PBE+D3(BJ) run on Bi4S3Te3 (space group R3m), +0.5% biaxial strain in the (0001) plane finished: V/N = 29.3 A^3/atom